DFT results

NaSnTl2 (I4/mmm, no. 139) | PBEsol with the coupling to phonons | Sommerfeld coefficient γ: 6.99 mJ/(mol K²)
K2SiH6 (P63mc) | DFT (r2SCAN) | volume: 12.6 Å³ per atom
Zr4Ni4Sn3Sb (P-43m) | DFT (r2SCAN) | density: 7.84 g/cm³ | energy above competing phases: -9 meV/atom | cohesive energy: 5.23 eV/atom | states at Fermi level: 0.27 per eV per atom
LiFeSb (F-43m) | DFT (r2SCAN) | volume: 19.4 Å³ per atom